Computed values

| Formula | Space group | System | Functional | ωp,intra [eV] |
|---|---|---|---|---|
| In1 Li2 Mg2 | I4/m, #87 | - | r²SCAN, from the optical spectrum | 4.83 |
| Ba1 Cu2 Ge2 | I4/mmm, #139 | - | r²SCAN, from the optical spectrum | 5.19 |
| NaBaTl7 | P-6m2 | wavelength: 633, thickness: 10 | r²SCAN, from the optical spectrum | 3.09 |
| GeSb | Fm-3m | wavelength: 532, thickness: 10 | PBEsol, from the optical spectrum | 11.09 |
| ScPtAl | Pnma | wavelength: 633, thickness: 10 | PBE, from the optical spectrum | 3.59 |
| Ba2 Pd4 Sb2 Te1 | P-3m1, #164 | - | r²SCAN, from the optical spectrum | 3.25 |
| B2 RuAl | Pm-3m, #221 | - | r²SCAN, from the optical spectrum | 8.02 |
| TaZn3 | Pm-3m | - | r²SCAN, from the optical spectrum | 4.84 |